Compound; Symmetry; Case; Functional; Remark; Result
NH₃* → NH₂* + H* on Ir(111) at an hfac precoverage of 1.9 nm⁻²; -; 1.61 nm² cell, hfac: hexafluoroacetylacetonate; optB88-vdW//rev-vdW-DF2; the same calculation in rev-vdW-DF2 missed its lab check on clean surfaces' barriers; ETS − EIS, with the adsorbed reactant as initial state 1.61 eV
C_O accompanied by added F near the interface of an a-SiO₂ layer on a-InGaZnO₄ (model #2); -; 1.9 Å into the a-InGaZnO₄ from interface 1; TASK; "one site in one model; a metastable level in HSE06; the glass itself may hold the carrier; includes a wider rearrangement of the stack; its depth differs with its charge; the same calculation in HSE06 missed its lab check"; ε(+3/+2) − E_VBM, a-InGaZnO₄ 2.40 eV
O-deficient, La-doped monoclinic HfO₂ (P21/c), 6.25% of cation sites holding La and 1.56% of O sites empty for charge neutrality; -; epitaxially strained to the (111) plane of the polar phase at +1% biaxial strain, in its own lowest-energy orientation, single Hf₃₀La₂O₆₃ SQS; HSE06 on r²SCAN+rVV10 geometries; not checked against measurements; "shift of the highest occupied level from its position in the polar Pca2_1 film, using anion alignment -0.07 eV; lowest unoccupied level relative to that of the polar Pca21 film, aligned at the anions -0.02 eV"
vapor-phase reaction of the amidinate Rh(Me-amd)(CO)₂ with HI yielding RhH(Me-amd)I(CO)₂; -; Me-amd: N,N'-dimethylacetamidinate; PW6B95-D3(BJ)//ωB97X-D3(BJ); "the same calculation in ωB97M-V missed its lab check on transition metals' reaction enthalpies; the path may end in a higher isomer of the product"; enthalpy of reaction at 298 K -53.2 kJ/mol
HZO; Pc; oxygen-site nitrogen adjacent to hafnium-site tungsten, polar orthorhombic phase, Hf and Zr in alternate (001) planes, charge -1, spin 1, on the O site with 2 Hf and 2 Zr at a mean 2.19 Å, about C1 symmetry, nucleus: Zr with 6 O at 2.11 to 2.33 Å and 1 N at 2.18 Å, 3.35 Å from the atom with the most spin; PBEsol on HSE06 geometries; "hardly checked against measurements for such a metal; the isotropic part lacks core polarization"; ⁹¹Zr dipolar hyperfine term T (A∥ = a_iso + 2T) -0.79 MHz
bare, unpassivated (001) surface of the monoclinic polymorph of HfO₂; -; F atom (bonded to Xe) of intact adsorbed XeF2, surface coverage 0.95 nm⁻²; r²SCAN on r²SCAN+rVV10 geometries; "the surface is metastable, as it has a lower form; at best metastable, as a reacted form is lower; less sure, as electrons probably drifted into a level that the hole pulls down"; "q_Bader(F) with the core hole (hole charge included) 0.04 e; core-hole-induced increase in the adsorbate's Bader electron count (overestimates CT) 0.51"
dissociative attachment of an electron to an isolated YCl₃(py) molecule to give YCl₂(py) and an atomic chlorine anion; -; py: pyridine; r²SCAN-D4//ωB97X-D3(BJ); not checked against measurements; thermochemical threshold at 0 K 1.58 eV
β-Si₃N₄(0001) with surface densities of 6.0 nm⁻² for NH₂ and 6.0 nm⁻² for NH; -; "band of the wag of BH2 bonded to B and N (the lower in wavenumber of 2 such; 2 modes per cell) at the reacting site after the step N-H* + B2H6 → N-B2H5* + H2, lateral cell size 1.5 nm²"; r²SCAN+rVV10; "such values missed their lab check in r2SCAN+rVV10; the product may have lower forms"; harmonic vibrational frequency (intensity-weighted average) 986 1/cm
niobium disilicide; P6₂22; free-standing (10-10) nanofilm (thickness 1.2 nm), 17-layer slab, Si-terminated on both sides, outermost Si–Si interlayer spacing 0.66 Å before relaxation; r2SCAN; this method missed its lab check on elements' work functions; Φ 4.43 eV
polar o-ZrO₂ with 12.5% of the cations replaced by Sc and 3.12% of the O sites left vacant as compensation; -; epitaxially strained to the (001) plane of the polar phase at -2% biaxial strain, in its own lowest-energy orientation, single Zr₂₈Sc₄O₆₂ SQS; r2SCAN; "not checked against measurements; the polar phase is strongly distorted"; energy above the polar Pca2_1 film -23.5 meV per formula unit
(-111) crystal plane of beta-phase ZrF₄, as a surface; -; ligand transfer F* + AlCl(CH3)2 → CH3* + AlFCl(CH3), which hands CH3 to a top Zr atom (originally bonded to 6 F), lateral cell area of 1.80 nm²; r²SCAN+rVV10; "this method missed its lab check on barriers; a higher saddle may lie on the way; a lower path may exist; the barrier may be largely the molecule's release from another site"; "activation barrier relative to the adsorbed state 0.37 eV; transition-state energy relative to the separated reactants -0.89 eV; reverse reaction barrier with the products still adsorbed 0.43 eV"
gas-phase oxidative addition Ru(CH3)Cp(CO) + CH3CH2I → Ru(C2H5)(CH3)CpI(CO); -; -; ωB97M-V//ωB97X-D3(BJ); "this method missed its lab check on activation energies; backside and radical paths weren't searched"; H(TS) − H(separated reactants) at 298 K on the singlet (S = 0) surface 44.9 kJ/mol
clean Pd(111) surface; -; "surface Pd atom (bonded to H and 9 Pd, and to Si of the adsorbate; 0.1 Å above the adsorbate-free surface's top heavy atom) beside reacted SiH2Cl2 (split into Cl2Si (on Pd) and 2 × H (on Pd)), surface coverage 0.95 nm⁻²"; r²SCAN ΔSCF on r²SCAN+rVV10 geometries; "its lab check passed, but had no case like this; other products may be lower"; "Pd 3d5/2 core-level binding energy relative to EF (calibrated against one experimental peak) 336.11 eV; Pd 3d5/2 CLS relative to the substrate component 1.03 eV; initial-state component of the Pd 3d5/2 binding energy shift with respect to the substrate line 0.40 eV; final-state contribution to the Pd 3d5/2 core-level shift relative to the substrate peak 0.63 eV"
HfS₂-supported PtSSe layer (S-Pt-Se upward) in AbC AcB registry; -; stacking listed bottom to top, anions in uppercase, layers strained to a common in-plane lattice constant; HSE06-D3(BJ) on r²SCAN+rVV10 geometries; not checked against measurements; potential step (top vacuum minus bottom vacuum) 706.6 mV
O interstitial near the amorphous HfO₂/amorphous In₂O₃ interface; -; 2.4 Å from interface 1 inside amorphous HfO₂, coordinated by 1 Hf + 2 O in the +2 charge state and by 2 Hf + 2 In in the -2 state; HISS; "one site in one model; the defect moves or rebonds away from this site; its depth differs with its charge; the same calculation in HSE06 missed its lab check"; ε(+2/+1) − E_VBM, a-In₂O₃ 0.89 eV
bare θ-TaN(0001), ending in Ta; -; ordered monolayer of the thiol C8H18S (R-SH → RS* + ½ H2, R = octyl), 5.38 molecules per nm², 2 per cell; r²SCAN+rVV10 on rev-vdW-DF2 geometries; "this kind of calculation missed its lab check; such changes were mostly too negative"; change in work function after coating (Δφ) -2.56 eV
a-MgSiO₃; -; one N2 molecule; r²SCAN+rVV10; "not checked against measurements; a learned potential made the glass"; "solution energy at the most stable site (relative to the free gas, negative if bound, median of 5 cells) 0.25 eV; zero-point-corrected solution energy at the lowest-energy site (gas-phase reference, negative when bound, median over 5 cells) 0.32 eV"
additional germanium atom in an amorphous SiOCN matrix containing 11% hydrogen; -; charge state +2, EF at midgap, averaged over the lowest-energy site of each cell; PBEsol on r²SCAN geometries; "not checked against measurements; the glass is a bond-switching model"; "E_sol vs. bulk Ge 3.41 eV; solution energy with a gas-phase Ge atom as reference -0.74 eV"
freestanding (0001)-oriented film of wurtzite ZnO (P63mc, 6 cation layers thick); -; 2×2 supercell, 3 NH₂⁻ adsorbed on the positive surface and as many H⁺ on the negative surface per 36 Å² cell; r²SCAN on r²SCAN+rVV10 geometries; "not checked against measurements; the relaxation didn't fully converge; unsure, as the film's gap is nearly or fully closed in r2SCAN+rVV10; includes the effect of the field from its faces' net charge; the bare film is only metastable"; E(products) − E(reactants) per pair of charges put on the faces when the bare slab takes up NH₃ -1.178 eV
B_Si–H complex near the interface between SiO₂ and the polar faces of 4H-SiC; -; 3.7 Å deep in 4H-SiC, interface 1, Si-face (0001) 4H-SiC/SiO₂; HSE06; one site in one model; net magnetic moment (spin only) in charge state 0 0.00 Bohr magnetons
the reaction SiCH3* → CH3* + Si* on Si-terminated NiSi2(111) precovered with 5.2 CH3 per nm²; -; 1.15 nm² cell; optB88-vdW//rev-vdW-DF2; the same calculation in rev-vdW-DF2 missed its lab check on clean surfaces' barriers; "ETS − EIS, with the adsorbed reactant as initial state 1.05 eV; reverse reaction barrier with respect to separately adsorbed products 1.30 eV; transition-state destabilization relative to the clean surface, both energies referenced to the gas (positive = less stable) 0.16 eV"
threefold-coordinated Si atom with one dangling bond and three N neighbours, near the interface between Si₃N₄ and GaN(1-100); -; 5.0 Å into the amorphous Si3N4 from interface 2, total charge 0, reaction: Si• + H2 → Si-H + H; r2SCAN; "one path at one site in one model; an end point may not be fully relaxed; the bonds that change differ from those named; not checked against measurements"; reaction energy ΔEr with non-interacting reactants and non-interacting products 0.90 eV
4H-silicon carbide; -; silicon-site cadmium, 4H phase, net charge -1, total spin 1/2, h site of the Si sublattice, approximate point group C1; DD-PBE0 on HSE06 geometries; -; "net unpaired spin on all carbon atoms combined 0.87 electrons; net unpaired spin on all cadmium atoms combined 0.08 electrons; net unpaired spin on all silicon atoms combined 0.05 electrons"
gallium zinc oxide (amorphous, 1 Ga per 1 Zn); -; "Ga atom (bonded to 4 O; 3.99 Å from the defect) at interstitial H (charge -1; as H on metal; nearest metals Ga at 1.5 Å, Zn at 2.1 Å, Ga at 2.7 Å, Zn at 2.9 Å and Ga at 3.1 Å)"; LAK on r²SCAN geometries; "such values missed their lab check; a learned potential made the glass; usually not the lowest form at this charge; includes a lasting rearrangement of the glass"; ⁷¹Ga QCC (C_Q) 10.8 MHz
a free-standing (001) film of 6 cation layers cut from polar orthorhombic (Pca21) Hf0.5Zr0.5O2; -; polar axis c, Hf and Zr in alternate planes, 1×2 cell, with 2 × (OH⁻ added on the positive face and H⁺ added on the negative face), doped with 1 Sr for Hf and 1 O vacancy per 53 Å² cell, dopants in the middle layers; r²SCAN+rVV10; "not checked against measurements; the doped film is only metastable"; "mean Δ bond vector, doped vs undoped, cation layer 1 from the positive end of the polarization 0.48 angstrom; mean Δ bond vector, doped vs undoped, cation layer 2 from the positive end of the polarization 0.42 angstrom; mean Δ bond vector, doped vs undoped, cation layer 3 from the positive end of the polarization 0.32 angstrom; mean Δ bond vector, doped vs undoped, cation layer 4 from the positive end of the polarization 0.14 angstrom; mean Δ bond vector, doped vs undoped, cation layer 5 from the positive end of the polarization 0.08 angstrom; mean Δ bond vector, doped vs undoped, cation layer 6 from the positive end of the polarization 0.04 angstrom"
SiO₂ on Si(001), model 3; -; Si dangling bond (backed by three Si, a centre of the Pb family) near the interface, 0.9 Å into the Si from interface 1, total charge 0, reaction: Si-H + H′2 → Si-H′ + HH′; HSE06 + transition-state theory with a kT/h prefactor; "one path at one site in one model; this method missed its lab check"; "base-10 logarithm of the zero-point-corrected forward rate in s⁻¹ at 125 °C -19.3; base-10 logarithm of the zero-point-corrected forward rate in s⁻¹ at 400 °C -5.9; log10 kr (s⁻¹, ZPE-corrected, T = 125 °C) -17.6; log10 kr (s⁻¹, ZPE-corrected, T = 400 °C) -4.9"
RuCl₂(CO)₃* dissociation to RuCl(CO)₃* + Cl* on C₂H₅/Ru(0001) with 3.9 C₂H₅ species/nm²; -; simulation cell of 1.02 nm² in the surface plane; harmonic transition-state theory on rev-vdW-DF2; "this method missed its lab check on clean surfaces' barriers; the saddle has no imaginary mode on a rigid slab; the layer rearranges into a higher form than its reference, and a lower one may exist; may be too fast, as any rise to the separated fragments isn't counted"; "decadic logarithm of the forward rate coefficient in s⁻¹ at 200 °C 8.8; decadic logarithm of the forward rate coefficient in s⁻¹ at 300 °C 9.4; decadic logarithm of the forward rate coefficient in s⁻¹ at 400 °C 9.8; log10 of the reactive sticking coefficient at 300 °C, neglecting site blocking by the layer 0.0"
B1 magnesium oxide; -; oxygen-site nitrogen adjacent to magnesium-site sodium, charge +1, spin 1/2, about Cs symmetry, nucleus: Mg with 6 O at 2.04 to 2.26 Å, 3.01 Å from the atom with the most spin, mean of 2 alike; DD-PBE0 on HSE06 geometries; this charge is never the stable one; "²⁵Mg NQCC 5.53 MHz; Voronoi atomic spin population ρ 0.004 electrons"
borophosphosilicate glass (Si₂₈B₆P₄O₇₅, B:P:Si = 3:2:14); -; reaction P-O + CH3OH → P-OCH3 + H-O of one molecule with one P-O bond, pre-reactive complex at a 1.59 Å bond chosen as representative, in a 129° P–O–Si bridge, with 4 O on the attacked P and 1 P + 1 Si on the leaving O; r²SCAN+rVV10; the glass is a bond-switching model; "P–O distance for the scissile bond (attacked to departing atom) 1.58 angstrom; separation between the P under attack and the incoming molecule's O 3.49 angstrom; O(molecule)–H(transferred) distance 0.97 angstrom; interatomic distance between the departing O and the migrating H 4.15 angstrom"
the gas-phase ligand exchange Nb(N(CH3)2)5 + BH3 → NbH(N(CH3)2)4 + BH2N(CH3)2; -; -; ωB97M-V//ωB97X-D3(BJ); not checked against measurements; "enthalpy of reaction at 298 K -109.1 kJ/mol; ΔG of reaction at 100 °C and 1 bar -126.4 kJ/mol; ΔG of reaction at 200 °C and 1 bar -130.1 kJ/mol; ΔG of reaction at 300 °C and 1 bar -133.6 kJ/mol; ΔG of reaction at 400 °C and 1 bar -136.8 kJ/mol"
amorphous InGaZnO4; -; reaction In-O + H2 → In-H + H-O of one molecule with one In-O bond, at one 2.2 Å bond picked for a low transition state, with the attacked In bonded to 5 O, and the leaving O to 2 Zn and 2 In at angles of 103°, 104° and 105° to the bond; r²SCAN+rVV10; "this method missed its lab check on reaction energies; a learned potential made the glass; other bonds change too; the search is unsure in glasses with a metal; reducing the cations instead may be far more favourable; includes a lasting rearrangement of the glass"; "ΔG of reaction at 25 °C, 1 bar per gas 0.38 eV; ΔG of reaction at 400 °C, 1 bar per gas 0.85 eV; ΔG of reaction at 900 °C, 1 bar per gas 1.48 eV"
ZrCp(NMe2)3 adsorbed on fluorinated β-Ga2O3(010), with 2.9 terminal F and 8.7 bridging F per nm²; -; adsorbed as the whole molecule, 0.73 per square nanometre; r²SCAN+rVV10; "the surface is metastable, as it has a lower form; a bond of the surface opens"; "total Bader charge summed over the adsorbate atoms, net of nuclear charge 0.54 e; E_vac(after adsorption) − E_vac(before adsorption) -1.73 eV"